Calculated properties

| formula | system | method | remark | ns(defect) − ns(no defect) within the same atom's sphere |
|---|---|---|---|---|
| amorphous-phase Ga2O3 | Ga atom (with a share of the trapped electrons; neighbours O at 1.90, 1.91 and 1.96 Å; nearest metal Ga at 2.49 Å; 1.59 Å from the defect) at an O vacancy holding one H (charge -1; as H on metal; the missing O was bonded to 3 Ga; nearest metals Ga at 1.6 Å, Ga at 1.6 Å, Ga at 2.1 Å, Ga at 3.3 Å and Ga at 3.4 Å) | r2SCAN meta-GGA | a learned potential made the glass; metals trap two of the electrons, and in HSE06 such forms are almost never as stable as charge +1 | 0.11 |
| amorphous InGaZnO4 of low density (5.53 g/cm³) | In atom (with a share of the trapped electrons; neighbours O at 2.08, 2.27 and 2.52 Å; nearest metal Ga at 2.68 Å; 3.38 Å from the defect) at an O vacancy holding one H (charge -1; as H on metal; the missing O was bonded to 2 In, 1 Ga and 1 Zn; nearest metals Zn at 1.9 Å, Ga at 2.0 Å, In at 2.6 Å, In at 2.8 Å and Ga at 3.2 Å) | r2SCAN meta-GGA | a learned potential made the glass; metals trap two of the electrons, and in HSE06 such forms are almost never as stable as charge +1 | 0.26 |
| amorphous indium gallium zinc oxide with an atomic ratio of In:Ga:Zn = 4:2:3 | In atom (with a share of the trapped electrons; neighbours O at 2.10, 2.25 and 2.25 Å; nearest metal Zn at 2.67 Å; 2.65 Å from the defect) at interstitial H (charge -1; as a hydroxyl; nearest metals Zn at 2.5 Å, In at 2.5 Å, In at 2.5 Å, In at 2.7 Å and Zn at 2.9 Å) | r2SCAN meta-GGA | a learned potential made the glass; it may ionize in a larger cell; metals trap two of the electrons, and in HSE06 such forms are almost never as stable as charge +1 | 0.20 |
| amorphous indium zinc oxide with an atomic In:Zn ratio of 1:1 | In atom (with a share of the trapped electrons; neighbours O at 2.11, 2.16, 2.16, 2.25 and 2.27 Å; nearest metal In at 2.82 Å; 3.74 Å from the defect) at an O vacancy holding one H (charge -1; as H on metal; the missing O was bonded to 1 In and 3 Zn; nearest metals Zn at 1.8 Å, Zn at 2.1 Å, In at 2.2 Å, Zn at 2.4 Å and Zn at 3.3 Å) | r2SCAN meta-GGA | a learned potential made the glass; it may ionize in a larger cell; metals trap two of the electrons, and in HSE06 such forms are almost never as stable as charge +1 | 0.06 |